## Cd2Zn3Se5 (I-4m2), (001) biaxial strain, ε = +2.4%
DFT-r2SCAN results
theoretical lowest direct bandgap: 1.347 eV

## Ba2TlSbO6 (Fm-3m), ε_biax = -4.5% in the (001) plane, all other strains zero
PBEsol+D3(BJ) results
theoretical lowest direct bandgap: 0.538 eV

## Al2TeO6 (P-31m), (11-20) biaxial strain, ε = -3%
DFT (LDA) results
theoretical lowest direct bandgap: 2.335 eV

## SnTeS4 (P2/m), shear strain of +1.5% between the [100] and [010] directions
evGW@r2SCAN results
theoretical lowest direct bandgap: 1.897 eV

## rutile tin dioxide (P42/mnm)
DFT-HSE06 results
remark: doubtful: two programs disagree under PBEsol
theoretical lowest direct bandgap: 2.904 eV
measured: band gap = 3.7 eV (rutile)

## KNa2PO4 (I-42m)
DFT-PBEsol results
theoretical lowest direct bandgap: 4.523 eV

## In4Ga2P5As (P3m1)
DFT-HSE06 results
theoretical lowest direct bandgap: 0.923 eV

## YGa3Al2N6 (C222)
DFT-r2SCAN results
theoretical lowest direct bandgap: 2.953 eV

## Ga3Al5P7As (R3m)
DFT-HSE06 results
theoretical lowest direct bandgap: 2.709 eV

## ZnY2SiN4 (I-42m), at the lattice parameters of ZnY2GeN4
DFT-HSE06 results
theoretical lowest direct bandgap: 2.616 eV

## In2Ga3Al3As8 (P3m1), P3m1 atomic arrangement with 40% mixed pairs
DFT-HSE06 results
theoretical lowest direct bandgap: 0.999 eV
configurational energy relative to the ordered P3m1 structure containing 20% unlike pairs: -0.065 meV/atom

## wurtzite beryllium oxide, -3.6% uniaxial deformation along [1-100], cell otherwise fixed
HSE12s results
theoretical lowest direct bandgap: 10.33 eV
measured: unstrained BeO (P63mc): band gap = 10.6 eV

## Sn2SSe, free-standing 2D crystal, isotropic in-plane strain of +2.25%
PBE0@PBE results
theoretical lowest direct bandgap: 2.037 eV

## orthorhombic perovskite bismuth indate (Pna21), +1.6% uniaxial deformation along [010], cell otherwise fixed
DFT-HSE06 results
theoretical lowest direct bandgap: 4.264 eV

## Ga4SbP3 (P63mc)
B3PW91 results
theoretical lowest direct bandgap: 1.668 eV

## SrSnSe2 (Cm)
TASK results
theoretical lowest direct bandgap: 1.089 eV

## CaS2C2O6F6 (R-3), +2.4% biaxial strain in the (0001) plane
evGW@r2SCAN results
theoretical lowest direct bandgap: 11.33 eV

## C6N6S3 (P21)
HSE06+D3(BJ) results
theoretical lowest direct bandgap: 2.320 eV

## Mg3CrO6 (R3)
B1WC results
theoretical lowest direct bandgap: 2.215 eV

## lanthanum arsenate (I41/amd), ε_biax = -3% in the (001) plane, all other strains zero
DFT-HSE06 results
theoretical lowest direct bandgap: 6.420 eV
average in-plane stress (tensile positive): -9.041 GPa

## Ba2UP2O10 (C2/m), +0.75% biaxial strain in the (100) plane
DFT-HSE06 results
theoretical lowest direct bandgap: 4.373 eV
strain energy: 0.423 meV/atom
average in-plane stress (tensile positive): 0.596 GPa

## LiScPb2O6 (R3)
evGW@r2SCAN results
theoretical lowest direct bandgap: 2.487 eV

## C5FeO5 (C2/c)
HISS results
theoretical lowest direct bandgap: 5.396 eV

## Hg2Zn3S2Se3 (Imm2)
DFT-HSE06 results
theoretical lowest direct bandgap: 1.022 eV
direction-averaged hole mass mh (harmonic mean): 0.281 m_e